Calculated properties

When a Be substitutional on Ga in gallium(III) nitride (direction-averaged, q = -1, n_def = 1e20 cm⁻³, carrier-phonon scattering not included) is calculated with HSE06 (partly with r2SCAN force constants) + T-matrix and Boltzmann transport (remark: the same calculation in r2SCAN missed its lab check on dopants that give free carriers; the defect's scattering is probably a little low), the lattice thermal conductivity suppression (1 − κL/κL,0) at 300 K is 32 % and the increase in inverse thermal conductivity at 300 K is 2.0 m K/kW.